transition-state theory on r2SCAN+rVV10 run on bare W(110) surface, reaction HfCp(NMe2)3 → Hf(C5H5)(NMe2)2* + NMe2* (HfCp(NMe2)3 = (cyclopentadienyl)tris(dimethylamido)hafnium) at a full inhibitor layer of acetic acid (bound by AcOH → C2H3O2* + ½ H2; 7.4 per nm²), less one molecule per cell,, lateral cell area 1.48 nm², under 10 Pa of gas (remark: not checked against measurements; from a constrained structure, not a true saddle; the inhibitors move aside, over an unknown barrier; with estimated vibrations) finished: log10 of the forward prefactor in s⁻¹ at 250 °C, with the adsorbed state as the initial state = 8.2, decadic logarithm of the rate coefficient in s⁻¹ for reaction out of the adsorbed state at 250 °C = -38.6